Simulation summary

compound; symmetry; case; method; result
Ga2InP3; I-4m2; on the lattice of InAl2P3; GGA-PBEsol; "average nearest-neighbour interatomic distance 2.402 Å; ⟨d⟩ from the Ga site to its 4 NNs 2.381 Å"
Al3AsSb2; I-4m2; on the lattice of Al3PSb2; GGA-PBEsol; "average nearest-neighbour interatomic distance 2.543 Å; ⟨d⟩ from the As site to its 4 NNs 2.479 Å"
CaMg2Sb2; P-3m1; -1.5% biaxial strain in the (0001) plane, other dimensions held; GGA-PBEsol; "average nearest-neighbour interatomic distance 2.888 Å; shortest Sb–neighbor distance in the first coordination shell 2.811 Å; largest Sb–ligand distance in the first coordination shell 3.194 Å"
MgNiBi; F-43m; on the lattice of MgNiSb; GGA-PBEsol; "average nearest-neighbour interatomic distance 2.603 Å; ⟨d⟩ from the Bi site to its 4 NNs 2.603 Å"